Simulation summary

- Ta3V3Rh2 [R32], (10-10) surface, 10.0 Å film: PBEsol γ$_{surf}$ 3.07 J/m2
- Au$_4$Sc [I4/m]: r²SCAN elastic stiffness constant C$_{33}$ 185.7 GPa, elastic stiffness constant C$_{44}$ 65.15 GPa, Poisson's ratio (Hill) 0.358, polycrystalline longitudinal sound velocity 3.611 km s⁻¹, isotropic aggregate V$_S$ 1.697 km s⁻¹, Debye temperature from elastic constants 218.1 K
- BaIn2Te4 [I422]: HSE06 volume per atom 38.3 A^3/atom
- Ni$_5$CoTi$_6$ [C2/m]: vdW-DF2 density of states within about 0.4 eV of the Fermi energy 1.065 states/eV per atom